DFT results

Formula & Symmetry & Functional & Field gradient Vzz (Co) [×10²¹ V/m²] & Field gradient's asymmetry (Co) & Quadrupole coupling size (Co) [MHz] & Highest NQR line (Co) [MHz] \\
\hline
CoNi$_{15}$Al$_4$ & P4/mmm, tetragonal & DFT (r2SCAN) & -3.83 & 0.00 & 38.9 & 8.34 \\